| compound | symmetry | case | method | remark | result |
|---|---|---|---|---|---|
| the reaction NiCp2(g) + 20 N2O(g) → Ni(s) + 10 CO2(g) + 5 H2(g) + 20 N2(g) | - | - | ωB97M(2) with measured sublimation enthalpies | the same calculation in ωB97M-V missed its lab check | reaction enthalpy ΔH at T = 298 K -60.41 eV |
| TiC | Fm-3m | cleavage on the (211) plane, a cut that shares one atomic plane's atoms between the two sides, with C outermost on one side and Ti on the other | r2SCAN | r2SCAN probably overstates the clean faces' magnetism; this cut was chosen for its relaxed work, and a flat one may break fewer bonds | cohesive stress at a rigid separation of 0.15 Å 30.5 GPa; cohesive stress at a rigid separation of 0.3 Å 49.5 GPa; cohesive stress at a rigid separation of 0.45 Å 59.6 GPa; cohesive stress at a rigid separation of 0.6 Å 63.6 GPa; cohesive stress at a rigid separation of 0.67 Å 64.0 GPa; cohesive stress at a rigid separation of 0.8 Å 62.7 GPa |